Computed values

Zr2MoIn in Fm-3m, No. 225 by r²SCAN → calculated density 8.03 g/cc, energy above the lowest-energy combination of other phases 103 meV atom⁻¹, cohesive energy of the solid 5.04 eV atom⁻¹, total DOS at the Fermi energy 0.57 per eV per atom
Hf6CoBi2 in P-62m by r²SCAN+rVV10 → calculated VBM–CBM gap 0.00 eV
Sc2SnTe4 in C2/m, No. 12 by r²SCAN → formation energy -1.07 eV atom⁻¹
Sr4CuFe3O12 in Im-3m, No. 229 by r²SCAN+U → shear elastic modulus 87 GPa, Young's modulus E 218 GPa
gadolinite-(Y) (Y2Be2FeSi2O10), neutral O monovacancy, O-rich by r²SCAN → energy of formation 6.11 eV
mullite-type Bi2Al4O9, Si incorporated on the O sublattice by r²SCAN, against HSE06's band edges → donor ionization energy ΔE_D from the conduction band edge 1.32 eV
MgBeTe2 in I-42d, No. 122 by r²SCAN+rVV10 → magnetization M 0.00 μ_B/atom
Ag5Au3S4 in P1, No. 1 by r²SCAN → average volume per atom 22.7 Å³/atom
ZrSnF6 in P2/c, element: Sn by r²SCAN → maximum isomer shift difference Δδ between ¹¹⁹Sn sites 0.00 mm/s, ¹¹⁹Sn Mössbauer quadrupole splitting ΔE_Q 1.01 mm/s
Ni4Ta2O9 in P-3c1, No. 165 by r²SCAN+U → shear elastic modulus 77 GPa, Young's modulus E 204 GPa
CdIn2SnO6 in R3 by HSE06 → calculated E_g^dir 2.62 eV
TiAuAl in P63/mmc, No. 194 by r²SCAN → average volume per atom 16.4 Å³/atom
LuGaO3 in P63cm, No. 185 by r²SCAN → high-frequency dielectric constant ε_∞ (r2SCAN) 3.97
BaPd3Zn2 in P6/mmm, No. 191, (30-31) surface plane by r²SCAN → surface energy per unit area 1.11 J/m2
SrGe2 in P-3m1 by r²SCAN → formation energy -0.58 eV atom⁻¹
Rb2PtTe2 in Immm, No. 71, bands: hse06, direction: fastest, kelvin: 300, field: 100, length: 50 by ensemble Monte Carlo (on r²SCAN's valleys corrected by HSE06) (remark: still rising where the simulation ends) → electron peak velocity v_peak 0.45 10⁷ cm/s
Ag2Te2S in C2/m, (001) surface by BEEF-vdW, on RPBE's structures (remark: relaxed again to a c axis 28% longer than its try's) → BEEF-vdW hydrogen adsorption energy E_ads 0.07 eV, BEEF-vdW sulfur adsorption energy E_ads 0.39 eV, hydrogen adsorption energy minus sulfur adsorption energy with the BEEF-vdW functional -0.32 eV
LiSrAs in Pnma by r²SCAN → formation energy -1.21 eV atom⁻¹
Sn2Te3 in Pnma, No. 62 by HSE06 → calculated VBM–CBM gap 0.00 eV
WC-type CrC, (11-21) surface plane, no spin by r²SCAN → work function Φ 3.54 eV
YMoO3 in Pnma, No. 62, double counting: following, kelvin: 600 by r²SCAN+DMFT at 600 K, paramagnetic → maximum single-axis long-lived local moment of the paramagnetic phase from DMFT 2.67 Bohr magnetons, largest unscreened (instantaneous) local moment along one axis within DMFT 2.86 Bohr magnetons
TbPdAs in Pnma, No. 62, H in an interstitial position by r²SCAN (remark: 4f moments left out) → binding energy of an extra hydrogen atom to the host lattice -0.57 eV, relaxation volume Ω_rel of an interstitial hydrogen atom 4.9 Å3, change in total magnetic moment of the cell on adding one H atom 0.00 Bohr magnetons
corundum-type In2O3 in R-3c, (10-14) surface by r²SCAN+rVV10 → surface energy per unit area 1.72 J/m2
HfPtZn in Cmcm, No. 63, (011) surface plane by GGA-PBEsol → surface energy per unit area 1.86 J/m2
orthorhombic Cu3Ge, (001) surface plane by RPBE → ΔE_O (RPBE) 1.09 eV, OH adsorption energy using the revised PBE functional of Hammer, Hansen and Nørskov 0.46 eV, RPBE ΔΔE_ads (O − OH) 0.63 eV
SrPbO2 in Pmmn, No. 59 by HSE06 → calculated VBM–CBM gap 2.05 eV
La3Zn3Ga2 in Cmcm, No. 63 by r²SCAN+rVV10, with faces that a learned potential relaxed and DFT didn't → nanoparticle formation energy ΔE_f at a size of 5 nm, using slab models relaxed only with a machine-learned interatomic potential -0.323 eV atom⁻¹
MnGa7Si8O28 in P1, (10-1) surface by r²SCAN → surface energy per unit area 1.01 J/m2
La17Sc6RuO36 in P1, No. 1 by r²SCAN (remark: the magnetic order is undecided) → magnetization M 0.08 μ_B/atom
Rb3PdNb4(PO4)8 in P1, No. 1 by HSE06 (remark: the magnetic order is undecided) → magnetization M 0.02 μ_B/atom
SmInS3 in R3c, elements: metals by r²SCAN+rVV10 → formation energy of the most stable exchange antisite pair 0.14 eV
DyRhSi in Pnma, No. 62 by r²SCAN → average volume per atom 17.8 Å³/atom